a-InGaZnO4 model prepared by cooling at 270 K/ps, O atom (bonded to 1 In, 1 Ga and 1 Zn; 3.57 Å from the defect) at an O vacancy (charge +2; the missing O was bonded to 2 In and 1 Ga; nearest metals In at 2.6 Å, In at 2.6 Å, Zn at 2.8 Å, In at 2.9 Å and Ga at 3.1 Å) / r²SCAN (remark: such values missed their lab check; a learned potential made the glass) / NQCC C_Q for ¹⁷O 6.38 MHz / quadrupole asymmetry parameter η 0.70